First-principles data

gallium(III) arsenide (F-43m), Frank partial bounding an intrinsic stacking fault, Burgers vector 1/3⟨111⟩, line along ⟨110⟩, fault plane (111), core structure: 5/7 ring, with every atom fourfold, dipole array with cores 17 Å apart by r²SCAN (remark: not checked against measurements) => minimum relative change in atomic Voronoi volume at the As core, relative to bulk -9.7 %, max[(V_Voronoi − V_bulk)/V_bulk] over atoms at the As core 10.1 %
indium(III) phosphide (F-43m), 30-degree Shockley partial, Burgers vector 1/6⟨112⟩, line along ⟨110⟩, glide plane (111), core structure: glide set, unreconstructed, dipole array with cores 20 Å apart by r²SCAN (remark: not checked against measurements) => minimum relative change in atomic Voronoi volume at the In core, relative to bulk -2.3 %, max[(V_Voronoi − V_bulk)/V_bulk] over atoms at the In core 16.1 %
Hf (P63/mmc), basal ⟨a⟩ edge dislocation, Burgers vector 1/3⟨11-20⟩, line along ⟨1-100⟩, glide plane (0001), dipole array with cores 27 Å apart by PBEsol (remark: not checked against measurements) => minimum relative change in atomic Voronoi volume at the dislocation core, relative to bulk -5.6 %, maximum change in atomic Voronoi volume relative to bulk at the dislocation core 11.6 %, dislocation core width of the edge component, 25–75% disregistry 8.1 Å
boron nitride (F-43m), extrinsic Frank partial, (111) stacking fault bounded by 1/3⟨111⟩ partials running along ⟨110⟩, minimum-energy core found, arrayed dipoles with a core-to-core spacing of 12 Å by r²SCAN (remark: not checked against measurements) => minimum relative change in atomic Voronoi volume at the N core, relative to bulk -13.1 %, max[(V_Voronoi − V_bulk)/V_bulk] over atoms at the N core 16.7 %
BAs (F-43m), Frank partial of interstitial type, Burgers vector 1/3⟨111⟩, line along ⟨110⟩, fault plane (111), core structure: 5/7 ring, with every atom fourfold, dipole array with cores 17 Å apart by r²SCAN (remark: not checked against measurements) => minimum relative change in atomic Voronoi volume at the B core, relative to bulk -14.4 %, max[(V_Voronoi − V_bulk)/V_bulk] over atoms at the B core 12.3 %
vanadium (Im-3m), screw dislocations with b = 1/2⟨111⟩, b = 1/2⟨111⟩, ξ ∥ ⟨111⟩, dipole configuration under periodic boundary conditions, core spacing 22 Å by PBEsol (remark: not checked against measurements) => minimum relative change in atomic Voronoi volume at the dislocation core, relative to bulk -0.8 %, maximum change in atomic Voronoi volume relative to bulk at the dislocation core 2.0 %
palladium (Fm-3m), 60° dislocations with b = 1/2⟨110⟩, slip vector 1/2⟨110⟩ on (111), line sense along ⟨110⟩, dipole configuration with 24 Å between the two cores by PBEsol (remark: not checked against measurements) => minimum relative change in atomic Voronoi volume at the dislocation core, relative to bulk -2.4 %, maximum change in atomic Voronoi volume relative to bulk at the dislocation core 6.2 %, dislocation core width of the edge component, 25–75% disregistry 9.8 Å
silicon carbide (P63mc), 30° basal-plane Shockley partial, 4H polytype, Burgers vector 1/3⟨1-100⟩, line along ⟨11-20⟩, glide plane (0001), core structure: shuffle set, without the glide set's core column, dipole array with cores 17 Å apart by r²SCAN (remark: not checked against measurements) => minimum relative change in atomic Voronoi volume at the Si core, relative to bulk -3.3 %, max[(V_Voronoi − V_bulk)/V_bulk] over atoms at the Si core 30.8 %
gold (Fm-3m), 60° dislocations with b = 1/2⟨110⟩, slip vector 1/2⟨110⟩ on (111), line sense along ⟨110⟩, dipole configuration with 22 Å between the two cores by PBEsol (remark: not checked against measurements) => minimum relative change in atomic Voronoi volume at the dislocation core, relative to bulk -1.3 %, maximum change in atomic Voronoi volume relative to bulk at the dislocation core 4.7 %, dislocation core width of the edge component, 25–75% disregistry 12.7 Å
gallium antimonide (F-43m), 30-degree Shockley partial, Burgers vector 1/6⟨112⟩, line along ⟨110⟩, glide plane (111), core structure: Ga core: glide set, with its core atoms paired along the line; Sb core: glide set, unreconstructed, dipole array with cores 21 Å apart by r²SCAN (remark: not checked against measurements) => minimum relative change in atomic Voronoi volume at the Sb core, relative to bulk -2.6 %, max[(V_Voronoi − V_bulk)/V_bulk] over atoms at the Sb core 15.4 %
germanium (Fd-3m), non-dissociated 60° dislocation, Burgers vector 1/2⟨110⟩, line along ⟨110⟩, glide plane (111), core structure: shuffle set, reconstructed, split or spread over 6 Å, dipole array with cores 18 Å apart by r²SCAN (remark: not checked against measurements) => minimum relative change in atomic Voronoi volume at the dislocation core, relative to bulk -6.5 %, maximum change in atomic Voronoi volume relative to bulk at the dislocation core 11.9 %
zirconium (P63/mmc), edge-character basal-slip ⟨a⟩ dislocation, 1/3⟨11-20⟩(0001) slip system, line direction ξ = ⟨1-100⟩, dipole supercell with cores 27 Å apart by PBEsol (remark: not checked against measurements) => minimum relative change in atomic Voronoi volume at the dislocation core, relative to bulk -4.2 %, maximum change in atomic Voronoi volume relative to bulk at the dislocation core 6.4 %, dislocation core width of the edge component, 25–75% disregistry 10.2 Å
aluminum antimonide (F-43m), 90-degree Shockley partial, Burgers vector 1/6⟨112⟩, line along ⟨110⟩, glide plane (111), core structure: glide set, with the single-period reconstruction, dipole array with cores 21 Å apart by r²SCAN (remark: not checked against measurements) => minimum relative change in atomic Voronoi volume at the Sb core, relative to bulk -5.4 %, max[(V_Voronoi − V_bulk)/V_bulk] over atoms at the Sb core 5.4 %
zinc telluride (F-43m), 90-degree Shockley partial, 1/6⟨112⟩(111) slip system, line along ⟨110⟩, most stable core structure found, dipole array with a core–core distance of 20 Å by r²SCAN (remark: not checked against measurements) => minimum relative change in atomic Voronoi volume at the Zn core, relative to bulk -5.9 %, max[(V_Voronoi − V_bulk)/V_bulk] over atoms at the Zn core 9.7 %